First-principles data

Formula & System & Theory & Remark & Al 2p3/2 relative binding energy (substrate line set to zero) [eV] & ΔBE_initial(Al 2p3/2) vs. substrate peak [eV] & Al 2p3/2 core-level shift from the substrate line (final-state part only) [eV] \\
\hline
amorphous Al2O3 with 7.2 OH per nm² & surface Al atom (bonded to 5 O; 2.0 Å below the adsorbate-free surface's top heavy atom) beside reacted Ta(NMe2)5 (turned into C10H31N5Ta (with H from the slab, on O)), coverage 0.45 per nm² & r²SCAN ΔSCF on r²SCAN+rVV10 geometries & its lab check passed, but had no case like this; one small patch, and a learned potential made the glass; the surface is metastable, as it has a lower form; other products may be lower & 0.39 & 0.15 & 0.24 \\